| crystal | space group | system | functional | calculated widest gap near the Fermi level [eV] | calculated gap between filled and empty levels [eV] |
|---|---|---|---|---|---|
| Rb3LuF6 | C2/m | Br substituting for F (3-fold site), 1 in 18 | DFT-HSE06 | 6.469 | 6.469 |
| tetragonal Cd2HgZnS4 | I-4 | neutral zinc-on-mercury antisite, 32-site supercell | DFT-HSE06 | 1.947 | 1.947 |